AgCuHgSiSe4 (I-4), In substituting for Hg, 1 in 4 / DFT (PBEsol) (remark: doubtful) / cell spin magnetic moment: 0.090 μ_B / maximum local spin moment: 0.017 μ_B
W4MoO12 (I4/mmm), V substituting for W, 1 in 8 / vdW-DF2 (remark: doubtful) / cell spin magnetic moment: 4.555 μ_B
bridgmanite (magnesium metasilicate) (No. 62), O-site As (AsO) (4-fold site), substituted fraction x = 1/24 / DFT (LDA) / cell spin magnetic moment: 1 μ_B / maximum local spin moment: 0.346 μ_B
W2VReS8 (Imm2), neutral Re-on-S antisite (site 4 of 4), 24-atom cell / DFT (PBEsol) / cell spin magnetic moment: 3 μ_B / maximum local spin moment: 2.799 μ_B
AgNCO (No. 148), neutral C monovacancy (VC), 24-atom simulation cell / DFT (PBEsol) / cell spin magnetic moment: 2 μ_B / maximum local spin moment: 0.471 μ_B
Sr2CoReO6 (No. 14), O-site N (NO) (site 1 of 3), substituted fraction x = 1/24 / DFT (PBEsol) (remark: not the ground state) / cell spin magnetic moment: 9 μ_B / maximum local spin moment: 2.361 μ_B
θ-Al2O3 (C2/m), Ge substituting for O (site 2 of 3), 1 in 36 / DFT (PBEsol) / cell spin magnetic moment: 2 μ_B / maximum local spin moment: 0.518 μ_B
CsLi2YBr6 (P1), Zn substituting for Li (site 2 of 2), 1 in 6 / r²SCAN+D3(BJ) / cell spin magnetic moment: 1 μ_B / maximum local spin moment: 0.393 μ_B